We ran hybrid DFT (HSE06) on the (100) surface of Ba4Si2Te5Se3 [P1] (ending in half a plane of Se over Ba2SiTe2 and TeSe, from the bulk band edges) and found that its conduction band minimum below the vacuum level is 3.32 eV.

We ran r²SCAN+U on Ba and Ni on each other's sites in triclinic Ba2Ni7F18 (barium nickel fluoride) [P-1] (charge: 0) (remark: ends as another defect, in which an exchanged atom lies far from the site that it was given) and found that its formation energy of a close antisite pair is 3.29 eV.

We ran r²SCAN+rVV10 on a (20-1)-oriented surface of monoclinic Zr5Te8 (zirconium telluride) [C2/m] (terminated by half a layer of Zr, with 4 Te beneath) and found that its work function φ is 3.79 eV.

When the point defect Li_i in hexagonal magnesium cyanamide [P6_3/mmc] (in the growth regime where the defect forms most readily) is calculated with r²SCAN with HSE06 band edges (remark: further charges may be stable), the formation energy at the VBM for charge state +1 is -1.27 eV and the formation energy at the VBM for charge state 0 is 2.35 eV.